Simulation summary

With HISS, we obtain for Ge₆SiC (space group Cm, #8) a calculated band gap of 0.00 eV.
With r2SCAN, we obtain for Ag₄Al₂Ga (space group Pm, #6) a calculated band gap of 0.00 eV.